When Ca₂TeCl₂ (P-3m1) is calculated with HSE03, the mean electron effective mass is 0.50 electron masses.

When a nanosheet of In₂HfSe₃ (P2₁/m) (1 layer) is calculated with DFT (LDA), the mean electron effective mass is 0.48 electron masses.

When a nanosheet of LaH₂I (R-3m) (1 layer) is calculated with r²SCAN+D3(BJ), the mean electron effective mass is 1.38 electron masses.

We ran DFT-PBEsol on Rb₂MgFeH₆ (P-3m1) and found that its mean electron effective mass is 1.56 electron masses.

We ran DFT-HSE06 on Mg₂Zn₂Se₃Te (Cm) and found that its mean electron effective mass is 0.17 electron masses.

We ran r²SCAN+rVV10 on Ba₃WO₆ (R-3) and found that its mean electron effective mass is 1.02 electron masses.

When Lu₂NbVO₈ (I-4m2) is calculated with DFT-r2SCAN, the mean electron effective mass is 1.51 electron masses.

When MgGa₂SnAs₄ (I-42m) is calculated with mTASK, the mean electron effective mass is 0.10 electron masses.

When HgTeSe2 (C2/m) is calculated with r²SCAN+D3(BJ) (remark: doubtful), the mean electron effective mass is 0.24 electron masses.

We ran r²SCAN+rVV10 on SnPb₅O₈ (P-1) and found that its mean electron effective mass is 0.93 electron masses.

When Ti₂Pd₂GaBi (I-42d) is calculated with optB88-vdW, the mean electron effective mass is 0.84 electron masses.

When a nanosheet of HfZrTi₂S₈ (C2/m) (1 layer) is calculated with DFT-r2SCAN (remark: doubtful), the mean electron effective mass is 0.51 electron masses.

When RhTeBr (R3m) is calculated with LDA+U, the mean electron effective mass is 0.54 electron masses.

We ran WC on NaLa₂TlSe₂S₂ (P2/m) and found that its mean electron effective mass is 0.71 electron masses.

When YNbSe4 (I41/a) is calculated with DFT (LDA) (remark: doubtful: the gap is so narrow that the bands may be inverted), the mean electron effective mass is 1.07 electron masses.

When Sc₄Se₃S₃ (C2/m) is calculated with r²SCAN+D3(BJ) (remark: doubtful), the mean electron effective mass is 0.77 electron masses.

We ran DFT-r2SCAN on Ba₂MgBi₂ (Cmc2₁) and found that its mean electron effective mass is 0.13 electron masses.

We ran DFT-r2SCAN on Ta₃NbN₄O₄ (C2) and found that its mean electron effective mass is 0.41 electron masses.

When Zn₂Ga₂N₂SO (Pm) is calculated with vdW-DF-cx (remark: doubtful: the gap is so narrow that the bands may be inverted), the mean electron effective mass is 0.11 electron masses.

We ran DFT-r2SCAN on Al₃In₃PAs₅ (P1) and found that its mean electron effective mass is 0.10 electron masses.

We ran EV93 on a nanosheet of Sr₂ZnO₂I₂ (I4/mmm) (3 layers) and found that its mean electron effective mass is 0.38 electron masses.

We ran TM on LiAuP₂ (C2/m) (remark: doubtful: the gap is so narrow that the bands may be inverted) and found that its mean electron effective mass is 0.20 electron masses.

We ran DFT-r2SCAN on Cs₂GeSeTe (P2₁/m) and found that its mean electron effective mass is 0.32 electron masses.

When BaGeAs₂ (I-42d) is calculated with r²SCAN+D3(BJ)-ATM, the mean electron effective mass is 0.33 electron masses.

We ran DFT-r2SCAN on a nanosheet of AlGeTe₃ (P-31m) (1 layer) and found that its mean electron effective mass is 0.25 electron masses.

We ran r²SCAN+D3(BJ) on ZnSnS₃ (R-3) and found that its mean electron effective mass is 0.18 electron masses.

When a nanosheet of ScSeCl (Pmmn) (2 layers) is calculated with DFT-r2SCAN, the mean electron effective mass is 1.65 electron masses.

We ran r²SCAN+D3(BJ) on LiLuS₂ (I4₁/amd) and found that its mean electron effective mass is 0.35 electron masses.

We ran DFT-r2SCAN on GaAl₇Sb₂As₆ (Pmm2) and found that its mean electron effective mass is 0.12 electron masses.

We ran DFT-r2SCAN on a sheet of CaMnCl6 (C2) (2 layers) and found that its mean electron effective mass is 5.33 electron masses.

When AlIn₂GaP₃Sb (Pm) is calculated with vdW-DF3-opt1, the mean electron effective mass is 0.07 electron masses.

When SrAu₂SnSe₂S₂ (C2) is calculated with DFT-PBEsol (remark: doubtful), the mean electron effective mass is 0.40 electron masses.